Simulation summary

Crystal & Symmetry & System & Functional & Remark & Result & experiment \\
\hline
Ge$_{2}$Si & No. 74 & neutral germanium on the silicon site, germanium-rich, 30 atoms/cell & DFT (PBEsol) & - & defect formation energy 0.02 eV & - \\
molybdenum phosphide (MoP) & No. 156 & bismuth incorporated on the phosphorus sublattice, substituted fraction x = 1/18 & DFT-LDA & - & density of states within about 0.4 eV of the Fermi level 0.421 states/eV per atom & - \\
wurtzite zinc selenide & No. 186 & - & HSE06@PBE & - & computed band gap 2.34 eV & band gap = 2.83 eV (wurtzite, 300 K) \\
PbCdPd$_{4}$La$_{2}$ & No. 164 & (10$\bar{1}$0) facet, 12.1-Å-thick slab & revPBE & - & computed band gap 0.00 eV & - \\
IrMn$_{3}$ & No. 194 & (0001) facet, 4.0-Å-thick slab & DFT-LDA & doubtful & work function 5.38 eV & - \\
In2S3 & R-3c & (0001) surface, 8.8 Å film & SevenNet-l3i5 (machine-learned potential) & - & surface energy 0.00 J/m2 & - \\
IrCoAl2 & - & (110) film, about 8 Å thick & DFT (PBE) & - & work function 4.98 eV & - \\
AlSrGe & - & (11$\bar{2}$0) thin film, thickness ≈ 11 Å, indices referred to the ordered cell & DFT (PBEsol) & - & work function 3.79 eV & - \\
Zn$_{2}$PBr & No. 160 & two-dimensional crystal, 2L & PBE+D3(BJ) & doubtful & electron affinity 3.97 eV & - \\
ullmannite-type PdSbTe & - & (001) facet, 10.0-Å-thick slab & DFT (PBE) & - & density of states within about 0.2 eV of the Fermi level 0.422 states/eV per atom & - \\
aluminum thiophosphate (AlPS$_{4}$) & No. 82 & - & DFT (PBEsol) & - & computed widest gap near the Fermi level 2.150 eV; computed gap between filled and empty levels 2.150 eV & - \\
orthorhombic iridium monosilicide & - & (001) facet, 12.6-Å-thick slab & DFT (PBEsol) & - & density of states within about 0.2 eV of the Fermi level 0.442 states/eV per atom & - \\
HfSSe & P3m1 & sheet, 2 layers & PBE+D3(BJ) & - & mean distance to the nearest neighbour 2.586 Å; height between the outermost atoms 9.005 Å; mean spacing of the layers 5.960 Å & - \\
BaSrHf2O6 & Cmcm & - & MACE-MPA-0+D3(BJ) (machine-learned potential) & - & bulk modulus 161 GPa & - \\
AgAuMg$_{6}$ & No. 123 & neutral magnesium on the gold site, 32-atom host supercell & DFT (PBEsol) & - & mean outward shift of the defect site's first shell of neighbours 0.087 Å; largest shift of a host atom 0.102 Å & - \\
1T-tantalum diselenide & - & aluminum incorporated on the tantalum sublattice, 25% Al doping, -3% biaxial strain in the (0001) plane & LDA (VWN) & - & density of states within about 0.4 eV of the Fermi level 0.310 states/eV per atom & - \\
AuNa$_{2}$ & No. 140 & (101) facet, 8.7-Å-thick slab & DFT-LDA & - & work function 3.03 eV & - \\
scotlandite (lead sulfite) & - & (010) facet, 8.0-Å-thick slab & r2SCAN meta-GGA & - & electron affinity 3.28 eV & - \\
Sn$_{2}$S$_{3}$Se & - & two-dimensional crystal & r2SCAN+D3(BJ)-ATM & - & ionization energy 6.54 eV & - \\
Zn$_{2}$Cd$_{3}$MgS$_{6}$ & No. 1 & - & HSE06@PBE & - & computed widest gap near the Fermi level 2.500 eV; computed gap between filled and empty levels 2.500 eV & - \\
VTiGeSi$_{3}$ & No. 5 & (100) facet, 4.2-Å-thick slab & DFT (PBE) & - & work function 4.37 eV & - \\
WC-type niobium nitride & - & (11$\bar{2}$0) facet, 5.9-Å-thick slab & DFT (PBE) & - & density of states within about 0.2 eV of the Fermi level 0.617 states/eV per atom & - \\
Co$_{9}$WNb$_{2}$ & No. 160 & - & DFT (PBEsol) & - & density 10.96 g/cm³; mean distance to the nearest neighbour 2.450 Å; lattice constant a 5.066 Å; lattice constant c 18.41 Å; mean distance from Nb to its 12 nearest neighbours 2.544 Å & - \\
PtFe$_{6}$Si & No. 123 & - & MACE-MPA-0 (machine-learned potential) & - & volume 12.2 Å³/atom & - \\